According to GGA-PBEsol, the (210) surface of MgAlSi (Pnma) has a work function of 4.16 eV.

According to r²SCAN, CaPtSi₂ (Cmcm) has an enthalpy of formation of -0.86 eV atom⁻¹.

At the HSE06 level, Cd₃In₂Se₆ (R3) shows a calculated minimum direct band gap of 1.68 eV and a calculated fundamental gap including spin–orbit effects of 1.55 eV.

At the derived from HSE06, and from the study of doping limits (r2SCAN, against HSE06's band edges) level, KZnP (P6₃/mmc) shows an energy difference between the n-type and p-type doping limits of 2.82 eV.

At the r²SCAN level, CaMgO2 (Pmmn) shows a bulk modulus B of 136 GPa.

According to r²SCAN, Hf5ZrN6 (P3m1) has a mean atomic volume of 11.7 Å3/atom.

According to r2SCAN+rVV10, Sr3CuGe2 (Pnma) has a bulk modulus B of 38 GPa.

At the HSE06 level, PtIn₁₅Se₁₆S₈ (Cm) shows a calculated bandgap energy of 1.42 eV.